Sr22Nb10O47 (space group P1)
functional: r²SCAN
calculated bandgap: 3.12 eV

AgAlSeS (space group Cc)
functional: r2SCAN+rVV10
calculated bandgap: 2.11 eV

triclinic Cu₂Mo₃Se₄ (space group P1̄)
functional: HSE06
calculated bandgap: 0.00 eV

CaCN2 (space group R-3m)
functional: DD-r2SCANH
calculated bandgap: 6.14 eV

HoRh6GeSi3 (space group P-6m2)
functional: r²SCAN
remark: 4f levels left out
calculated bandgap: 0.00 eV

cubic In₂₆AlP₂₇ (space group F4̄3m)
functional: DD-r2SCANH with spin-orbit coupling
calculated bandgap: 1.64 eV

tetragonal Nb₄N₅ (space group I4/m)
functional: r²SCAN
calculated bandgap: 0.00 eV

cubic Cd₃BeTe₄ (space group P4̄3m)
functional: G0W0 with spin-orbit coupling
calculated bandgap: 2.12 eV